compound & symmetry & case & theory & V/N [Å³ per atom] \\
\hline
Hg3Zn5Se8 (mercury zinc selenide) & Pm & +1% biaxial strain in the (001) plane & Stillinger-Weber (force field) & 25 \\
Hg4ZnSe5 (mercury zinc selenide) & R3m & -2% uniaxial strain along [0001] & MACE-MPA-0 (machine-learned potential) & 29 \\
In2CrFe3O9 (indium chromium iron oxide) & Ama2 & - & PBE+U & 12 \\
CuPt-ordered Ga2PAs & R3m & - & SevenNet-l3i5 (machine-learned potential) & 22 \\